At the r2SCAN+rVV10//rev-vdW-DF2 level, CHCCHCCH adsorbed on Mo(110) (remark: the same calculation in rev-vdW-DF2 missed its lab check) shows a formation energy w.r.t. CH<sub>4</sub>(g) + H<sub>2</sub>(g) of 3.89 eV. According to HISS, amorphous indium zinc oxide (In:Zn = 5:1) with self-trapped holes forming a peroxide defect of charge +2 (on atoms within a few Å of an O site at the top of the valence band, originally bonded to Zn at 1.94 Å, In at 2.08 Å, In at 2.11 Å, Zn at 2.18 Å) (remark: a learned potential made the glass; not checked against measurements, and a related check on crystals missed; one site in one model) has a (0/2+) transition level below the conduction band of 1.33 eV and a (0/2+) transition level above the valence band of 1.50 eV.